HSE06 run on niobium rhenium selenide Nb3ReSe8, Bi substituting for Nb (BiNb) (site 3 of 3) in a sheet, substituted fraction x = 1/9 (remark: doubtful) finished: ΔE_sub = 3.96 eV
HSE06 run on CuAu-type copper indium disulfide, Ru substituting for In (RuIn), substituted fraction x = 1/8 finished: ΔE_sub = 2.30 eV
r2SCAN run on wurtzite zinc telluride, Sn substituting for Te (SnTe), substituted fraction x = 1/18 (remark: doubtful) finished: ΔE_sub = 3.01 eV
AM05 run on In5N2PAs2 (Cm), Sn substituting for As, 1 in 6 (remark: doubtful: it includes the strain energy of another functional's geometry) finished: ΔE_sub = 1.41 eV
r2SCAN+D3(BJ)-ATM run on ordered Mg0.625Zn0.375O (I4/mmm, tetragonal), Cu substituting for Mg (CuMg) (site 2 of 2), substituted fraction x = 1/10 finished: ΔE_sub = 4.92 eV
LDA run on CdZn5SSe5 (P3m1, trigonal), Ga substituting for Zn (GaZn) (site 1 of 5), substituted fraction x = 1/15 (remark: doubtful: it includes the strain energy of another functional's geometry) finished: ΔE_sub = 1.30 eV
r2SCAN run on alpha-elemental magnesium, Sn on a lattice site (SnMg), substituted fraction x = 1/36 (remark: doubtful) finished: ΔE_sub = -0.39 eV
r2SCAN run on zirconium silicide Zr5Si3 (Fmmm, orthorhombic), W substituting for Zr (WZr) (14-fold site), substituted fraction x = 1/20 finished: ΔE_sub = 0.52 eV
LDA run on Ba-Sr compound Ba11Sr3 (C2/m, monoclinic), Ca substituting for Sr (CaSr) (12-fold site), substituted fraction x = 1/6 (remark: doubtful: it includes the strain energy of another functional's geometry) finished: ΔE_sub = 0.01 eV
HSE06 run on Bi2Si3O9 (P63/m, hexagonal), Be substituting for Bi (BeBi), substituted fraction x = 1/4 (remark: doubtful: it includes the strain energy of another functional's geometry) finished: ΔE_sub = 0.67 eV
PBEsol run on Ti-Ag-Cu compound TiAgCu4 (F-43m, cubic), Zn substituting for Cu (ZnCu), substituted fraction x = 1/16 finished: ΔE_sub = -0.30 eV
rVV10 run on NbW3Se6Te2 (P3m1, trigonal), As substituting for Te (AsTe) (site 1 of 2), substituted fraction x = 1/6 finished: ΔE_sub = 0.52 eV
MACE-MPA-0 (machine-learned potential) run on La2Ir4RhGe3 (C222), Fe substituting for Ir (site 1 of 3), 1 in 12 finished: ΔE_sub = 1.10 eV
r2SCAN+rVV10 run on MnRh4NiGa2 (P4/mmm), Zn substituting for Ni, 1 in 4 finished: ΔE_sub = -0.89 eV
r2SCAN+rVV10 run on chalcopyrite ZnGeAs2 (I-42d), Ir substituting for Zn, 1 in 8 (remark: doubtful) finished: ΔE_sub = 1.53 eV
r2SCAN+rVV10 run on In4Ga3P6As (R3m), Si substituting for P (site 1 of 6), 1 in 18 finished: ΔE_sub = 1.54 eV
r2SCAN run on hafnium copper silicide Hf3Cu4Si4 (C2/m, monoclinic), Ga substituting for Si (GaSi) (3-fold site), substituted fraction x = 1/12 finished: ΔE_sub = 0.24 eV
r2SCAN+SOC run on Sr-La-Bi compound SrLa2Bi9 (P4/mmm, tetragonal), Mg substituting for Bi (MgBi) (site 2 of 4), substituted fraction x = 1/18 (remark: doubtful: it includes the strain energy of another functional's geometry) finished: ΔE_sub = -0.25 eV
HSE06 run on ordered Mg0.5Zn0.5MoN2 (P-3m1, trigonal), O substituting for N (ON) (next to 3 Mg and 3 Mo), substituted fraction x = 1/16 finished: ΔE_sub = -0.72 eV
PBEsol run on rock-salt scandium monoselenide, Al substituting for Sc (AlSc), substituted fraction x = 1/16 (remark: doubtful) finished: ΔE_sub = 2.34 eV
PBEsol run on PtSeTe (C2/m, monoclinic), Br substituting for Te (BrTe), substituted fraction x = 1/12 finished: ΔE_sub = 0.22 eV
r2SCAN run on Ag-Cu compound Ag3Cu4 (R3, rhombohedral), Au substituting for Cu (AuCu) (site 1 of 2), substituted fraction x = 1/16 finished: ΔE_sub = -0.35 eV
PBEsol run on Cd4Zn3Te7 (R3m), Tl substituting for Cd (site 1 of 4), 1 in 12 finished: ΔE_sub = 1.15 eV
r2SCAN+rVV10 run on Sc4Rh2CoZn (R-3m), Ir substituting for Rh, 1 in 8 finished: ΔE_sub = -0.29 eV
HSE06+D3(BJ) run on tantalum palladium sulfide Ta2PdS6 (C2/m, monoclinic), Br substituting for S (BrS) (site 2 of 3), substituted fraction x = 1/18 finished: ΔE_sub = 0.53 eV
MS-B86bl run on scandium platinum germanide Sc2Pt5Ge (Pbam, orthorhombic), Hf substituting for Sc (HfSc), substituted fraction x = 1/8 (remark: doubtful: it includes the strain energy of another functional's geometry) finished: ΔE_sub = 0.42 eV
HSE06 run on tungsten titanium vanadium carbide WTi2VC4 (P-1, triclinic), Zr substituting for W (Zr_W), substituted fraction x = 1/4 (remark: doubtful: it includes the strain energy of another functional's geometry) finished: ΔE_sub = -1.07 eV
SevenNet-0 (machine-learned potential) run on MoVSe4 (Pmma), Bi substituting for Se (next to 1 Mo and 2 V), 1 in 16 (remark: doubtful: it includes the strain energy of another functional's geometry) finished: ΔE_sub = 1.36 eV
r2SCAN run on RhAgF6 (R-3), Pb substituting for Ag, 1 in 4 finished: ΔE_sub = -3.69 eV
rev-vdW-DF2 run on Cd5ZnS3Te3 (Cm), Hg substituting for Cd (site 2 of 5), 1 in 15 (remark: doubtful: it includes the strain energy of another functional's geometry) finished: ΔE_sub = 0.93 eV
r2SCAN run on niobium gold nitride Nb3AuN (R-3m, rhombohedral), Al substituting for Au (AlAu), substituted fraction x = 1/7 finished: ΔE_sub = 0.02 eV
PBEsol run on rubidium fluoride RbF2 (I4/mmm, tetragonal), Ba substituting for Rb (BaRb), substituted fraction x = 1/8 finished: ΔE_sub = -6.01 eV